Simulation summary

Compound, Space group, Case, Method, Remark, Result
HfO8TiZr2, Cm, "-3.6% uniaxial strain along [100], other dimensions held", DFT-r2SCAN, -, mean distance to the nearest neighbour 1.991 Å; shortest distance from Ti to its first shell of neighbours 1.921 Å; longest distance from Ti to its first shell of neighbours 2.012 Å
layered perovskite Li2O7SrTa2, I4/mmm, +3% uniaxial strain along [001], DFT-PBE, -, "hole mass (harmonic mean over directions) 1.702 m_e; energy relative to the unstrained cell 2.559 meV/atom; uniaxial stress, positive in tension 2.575 GPa"
Mo3N6TaW2, P3m1, -, PET-OMAD-S (machine-learned potential), without LO-TO splitting, highest zone-center phonon frequency 725 cm-1
C4HfSi2Ti, P3m1, "+3% biaxial strain in the (0001) plane, other dimensions held", DFT (LDA), -, calculated smallest direct gap 1.064 eV
PtSnTi, F-43m, on the lattice of TiPtGe, DFT-PBE, without LO-TO splitting, highest zone-center phonon frequency 263 cm-1
NbPBr, P-6m2, -, PBE+D3(BJ), -, density 5.835 g/cm³; mean distance to the nearest neighbour 2.582 Å; lattice constant a 3.264 Å; lattice constant c 12.57 Å; mean distance from the Br site to its 3 nearest neighbours 2.652 Å
VTiSi2, Cmmm, -, PW91, -, density of states within about 0.2 eV of the Fermi level 0.655 states/eV per atom
Co3P2Zr, P6/mmm, -, PET-OMat-S (machine-learned potential), -, formation energy -0.7 eV/atom